DFT results

* OH/4H-SiC(0001) (1 ML, Si on-top sites), band of the O-H stretch of hydrogen-bonded OH bonded to Si (one mode per cell) at the reacting site after the step O-H* + SiMe3(NMe2) → O-SiMe3* + HNMe2, cell area 1.0 nm²: r2SCAN+rVV10 (remark: an idealized termination; the product may have lower forms; rough for a hydrogen-bonded group) band position with Morse anharmonic correction 3544 cm-1
* CH2NH2 adsorbed on the W(110) surface: rev-vdW-DF2 (remark: this method missed its lab check) formation energy relative to CH4(g), NH3(g) and H2(g) -0.24 eV
* amorphous In-Ga-Zn oxide (In:Ga:Zn = 1:1:4), O atom (bonded to 1 In, 1 Ga and 1 Zn; 3.14 Å from the defect) at interstitial H (charge -1; as a hydroxyl; nearest metals Zn at 2.4 Å, Zn at 2.6 Å, Zn at 2.6 Å, Ga at 2.7 Å and In at 2.7 Å): LAK on r2SCAN geometries (remark: such values missed their lab check; a learned potential made the glass; the structure isn't a minimum in HSE06; it may ionize in a larger cell; metals trap two of the electrons, and in HSE06 such forms are almost never as stable as charge +1) electric quadrupole coupling constant C_Q of the O-17 nucleus 4.91 MHz
* In0.5Ga0.5As (110) surface, no adsorbates, etch step *AsH2 + *AsH → *As + AsH3(g) (AsH3 forming from AsH2 and a neighbouring AsH; once the site has reacted with 3 HF), 1.46 nm² surface cell: r2SCAN+rVV10 (remark: not checked against measurements; a better way to the gas may need less; the alloy is an ordered stand-in) E_des(product) 0.84 eV
* InGaZnO4 (amorphous), O atom (bonded to 2 In, 1 Ga and 1 Zn; 3.87 Å from the defect) at interstitial H (charge -1; as a hydroxyl; nearest metals Ga at 2.4 Å, In at 2.6 Å, Ga at 2.7 Å, Zn at 2.8 Å and In at 3.3 Å): r²SCAN (remark: such values missed their lab check; a learned potential made the glass; it may ionize in a larger cell; metals trap two of the electrons, and in HSE06 such forms are almost never as stable as charge +1; the sign means little, as η is near 1) electric quadrupole coupling constant C_Q of the O-17 nucleus 1.99 MHz, η (EFG) 0.94
* isolated neutral Se–Cd atom pair, lowest potential curve found, separated-atom asymptote set to zero: scalar-relativistic ωB97M-V (remark: not checked against measurements) V(r = 0.7 Å) 791.3 eV, V(r = 0.8 Å) 487.5 eV, V(r = 0.9 Å) 298.3 eV, V(r = 1 Å) 182.6 eV, V(r = 1.1 Å) 113.5 eV, V(r = 1.2 Å) 71.76 eV
* Si3Ge (space group P-4m2) in which In replaces 1.04% of the Si atoms (3.8×10²⁰ cm⁻³), ordered alloy, periodic array of neutral dopants, site beside 2 Si and 2 Ge, at the undoped r2SCAN lattice, site symmetry mm2, no spin-orbit coupling: r²SCAN (remark: the same calculation in HSE06 missed its lab check; another form is close in energy, and other methods may prefer it) calculated Δ(EC − EV) on doping for the host-like band edges -0.104 eV
* gas-phase reaction Mo(O)HBr3 → MoOBr2 + HBr: ωB97M(2)//PBE0-D3(BJ) (remark: not checked against measurements) reaction enthalpy at 298 K 72.6 kJ/mol
* wet-etch step in which aqueous OH⁻ cleaves SiCl(OH)2-Cl at the Si-Cl bond, plus 3 explicit H2O, etchant conc. 1 M, proceeding associatively on a path other than the lowest found: DLPNO-CCSD(T)/CBS//B3LYP-D4 plus ωB97M-V/SMD solvation (remark: this method missed its lab check) Gibbs free energy of activation ΔG‡ at 25 °C for the greatest climb from the reactants or any previously reached minimum 56.3 kJ/mol
* transfer of the cyclo-CCHCHCHCHCH ligand from the Ru adatom of Ru(cyclo-CCHCHCHCHCH)* to the Ru(10-15) surface: rev-vdW-DF2 (remark: this method puts whole depositions too far uphill) reaction energy with each species adsorbed separately -0.08 eV
* O vacancy at the 180° domain wall on (010) in polar orthorhombic (Pca2₁) Hf0.5Zr0.5O2, with the tetragonal pattern kept and the polar layers in register, cations ordered in planes that alternate along c, at +1% biaxial strain across the polar axis, charge 0, defect at (0.25, 0.75, 0.25) of the non-polar parent's cell, 3-fold O site, one defect per 53 Å² of wall, wall moving with oxygen staying in its cation tetrahedron: r2SCAN+rVV10 (remark: not checked against measurements) activation energy of the single wall step that crosses the defect, taken in the easier direction 0.053 eV, harder-direction activation barrier for a domain-wall step across the defect 0.064 eV, overall energy barrier for the domain wall to pass the defect, easier direction 0.257 eV, overall energy barrier for the domain wall to pass the defect, harder direction 0.280 eV, total barrier to moving the same area of domain wall with no defect present 0.187 eV
* amorphous In-Zn oxide (In:Zn = 1:1), Zn atom (neighbours O at 1.95, 1.97, 1.97 and 2.21 Å; H at 1.83 Å; nearest metal Zn at 2.83 Å; 1.83 Å from the defect) at interstitial H (charge 0; as H on metal; nearest metals Zn at 1.8 Å, Zn at 1.8 Å, In at 2.9 Å, In at 3.0 Å and Zn at 3.2 Å): LAK on r2SCAN geometries (remark: a learned potential made the glass; the structure isn't a minimum in HSE06; this form is never the stable one in HSE06) spin-up minus spin-down s-electron count in the atomic PAW sphere -0.009 electrons, α minus β p-electron population in the atom's PAW sphere 0.003 electrons, d spin density integrated over the atom's PAW sphere 0.055 electrons
* wurtzite gallium mononitride in P6_3mc, V(Ga)-B(Ga) pair, charge -2, spin 1/2, about C1 symmetry, nucleus: N with 1 B at 1.66 Å and 3 Ga at 1.99 to 2.00 Å, 2.5 Å from the atom with the most spin: PBEsol on HSE06 geometries ¹⁴N Fermi contact hyperfine constant 13.1 MHz, ¹⁴N anisotropic hyperfine constant b (A∥ = a + 2b) 3.38 MHz, ¹⁴N quadrupole coupling constant e²qQ/h 0.67 MHz, site spin magnetisation (Voronoi-cell integration) 0.066 electrons
* cubic elemental rhodium (Rh) in Fm-3m, F(Rh): LAK + defect scattering theory specific residual resistivity (dilute limit) 3.69 μΩ cm per at.%
* bare (110) face of RuAl, Si atom (bonded to H and 3 Cl) of intact adsorbed SiHCl3, adsorbate coverage of 1.00 per nm²: r2SCAN on r2SCAN+rVV10 geometries (remark: at best metastable, as a reacted form is lower) Si Bader charge (ground state) 2.78 e, Bader charge of Si with the core hole (hole charge included) 1.83 e, ΔN_Bader of the adsorbate (core-hole state minus ground state, overestimates charge transfer) 0.76
* gaseous RhHCl2, name: dichlorohydridorhodium: r2SCAN-D4//ωB97X-D3(BJ) (remark: a ground state's spin is unsure) singlet–triplet electronic energy gap (ES − ET) 0.27 eV
* gaseous Zr(OiPr)2, name: diisopropoxozirconium: ωB97M-V//ωB97X-D3(BJ) zirconium 5s content of the orbital containing the added electron in the relaxed negative ion 67 %, zirconium 4d content of the orbital containing the added electron in the relaxed negative ion 25 %, fraction of the relaxed anion's excess-electron orbital outside the occupied free-atom shells 6 %, RMS orbital radius of the additional electron in the relaxed negative ion 2.6 angstrom
* dissociation of surface-bound cyclo[C(CH2CH3)(SiH)CHCHCHCH] into cyclo[C(CH2CH3)(Si)CHCHCHCH]* and H* on NiSi2(111) terminated by Si: r2SCAN+rVV10//rev-vdW-DF2 (remark: the same calculation in rev-vdW-DF2 missed its lab check) Ea from the adsorbed reactant 1.04 eV
* isolated neutral Al–Sb atom pair, collision treated classically, repulsive wall only, lowest state found, as a function of relative translational energy: scalar-relativistic LDA (remark: not checked against measurements; the basis may hold a barely bound electron too tightly) σm at 3000 eV 0.563 Å²
* bare (100) face of TiN, bis(ethylcyclopentadienyl)ruthenium adsorbed on a full inhibitor layer of methanethiol (bound by MeSH → CH3S* + ½ H2; 6.2 per nm²), 1.78 nm² supercell: r2SCAN+rVV10 nearest-neighbor distance from the molecule's H to inhibitor S 2.82 angstrom, height of the precursor Ru atom above the topmost heavy atom of the undisturbed layer 2.8 angstrom, adsorbate net charge from Bader analysis 0.00 e
* the aqueous cleavage of the Si-N bond of Si(NH2)3-NH2 (a cluster model of silicon nitride) by HF with H3O⁺, 3 further explicit waters, etchant at 1 mol/L, its parts already together, associative path: LC-ωPBE-D3(BJ)/SMD//B3LYP-D4 (remark: this method missed its lab check) ΔG(separated reactants → adduct IM3) at 25 °C -124.1 kJ/mol, free energy of the adduct INT4 relative to the isolated reactants at 25 °C -116.3 kJ/mol, ΔG (separated reactants → TS4, Si–F bond forms, T = 25 °C) -90.8 kJ/mol, relative Gibbs energy of intermediate 5 (adduct, 25 °C, separated reactants = 0) -164.0 kJ/mol, free energy of the sixth intermediate, an adduct, with respect to the isolated reactants at 25 °C -165.3 kJ/mol, G_rel of the 5th TS (Si-N bond scission, T = 25 °C, referenced to separated reactants) -130.7 kJ/mol
* amorphous In-Ga-Zn oxide (In:Ga:Zn = 4:2:3), Zn atom (neighbours O at 1.96, 2.01, 2.09, 2.12 and 2.16 Å; nearest metal Zn at 2.92 Å), defect-free, quenched sample 4: r²SCAN (remark: not checked against measurements; a learned potential made the glass) initial-state Zn 1s binding energy relative to the average for zinc in the defect-free film -0.25 eV
* copper (111) surface with adsorbed SiH3, surface cell area 0.9 nm²: RPBE//rev-vdW-DF2 average formation energy per adsorbate with respect to SiH4 and H2 gases, 1.1 adsorbates/nm² -0.03 eV, average formation energy per adsorbate with respect to SiH4 and H2 gases, 2.2 adsorbates/nm² -0.04 eV, average formation energy per adsorbate with respect to SiH4 and H2 gases, 3.3 adsorbates/nm² -0.06 eV, average formation energy per adsorbate with respect to SiH4 and H2 gases, 4.4 adsorbates/nm² -0.05 eV, average formation energy per adsorbate with respect to SiH4 and H2 gases, 5.5 adsorbates/nm² 0.05 eV, average formation energy per adsorbate with respect to SiH4 and H2 gases, 6.7 adsorbates/nm² 0.23 eV
* hexagonal wurtzite ZnO, stress-free, single domain: DFT-LDA elastic constant C11 221 GPa, elastic constant C12 139 GPa, elastic constant C13 124 GPa, elastic constant C33 239 GPa, elastic constant C44 38 GPa